Calculated properties

crystal, space group, theory, result
Al2 Cr2 Fe1 Mg1 O8, Imm2, r²SCAN, bulk modulus 197 GPa
B1 Bi1 C1 K1 O6 Rb1, R-3m, r2SCAN+rVV10, formation energy -1.95 eV per atom